| Compound | Symmetry | System | Method | Result |
|---|---|---|---|---|
| Sc3HfAg4 | I4/mmm | I4/mmm order with 42% unlike pairs | HSE | calculated bandgap 0.00 eV |
| Ca2Ti2SnO8 | C2/m | - | MACE-MPA-0+D3(BJ) (machine-learned potential) | heat of formation -3.01 eV atom⁻¹ |